First-principles data

Crystal  Symmetry  Method  Remark  Result  experiment
CsCu₃O₂  P-3m1  r2SCAN+rVV10  -  calculated density 4.88 g/cm³; signed distance to the hull of all other phases (positive above) 3 meV per atom; E_coh 3.96 eV per atom  -
negatively charged NV center in diamond with a cap germanium atom at a strain of (−2, −0.2, 0)%  -  Ours   (PBE, 216 sites)  -  ZFS parameter D 2311 MHz; isotropic hyperfine coupling of ¹³C at C1 134 MHz  -
three-coordinated O vacancy next to the Sr dopant in HfO₂ (Δμ(O) = −3.9 eV)  -  VASP (PBEsol, Makov-Payne)  Fermi level 2 eV below the conduction edge  formation energy of the defect 2.56 eV  -
zinc nitride fluoride  Pna2₁  an optimally tuned hybrid with spin-orbit coupling  -  theoretical band-gap energy 2.97 eV  Zn2NF (phase not stated): band gap = 2.8 eV